DFT results

amorphous InGaZnO4 of low density (5.24 g/cm³), O atom (neighbours Ga at 1.84 Å (which has 4 O), Zn at 1.92 Å (4 O), In at 2.33 Å (4 O); 3.23 Å from the defect) at an O vacancy (charge +1; the missing O was bonded to 1 In, 1 Ga and 2 Zn; nearest metals In at 1.9 Å, Zn at 2.3 Å, Zn at 2.4 Å, Ga at 2.7 Å and Zn at 3.6 Å) / HSE06 on r2SCAN geometries (remark: not checked against measurements; a learned potential made the glass; this form is never the stable one in HSE06) / A_iso(¹⁷O): -61.4 MHz / ¹⁷O hyperfine tensor eigenvalue closest to zero: -48.7 MHz / intermediate-magnitude principal value of the ¹⁷O hyperfine tensor: -48.9 MHz / principal value of A(¹⁷O) with the largest magnitude: -86.7 MHz